Simulation summary

initially bare Nb(110), after adsorbing 1.1 S per nm², reaction 1/2 S2(g) → S(surface), 0.92 nm² cell | rev-vdW-DF2//r2SCAN+rVV10 (remark: r2SCAN+rVV10 missed its lab check) | mean reaction energy (from zero up to this coverage): -4.15 eV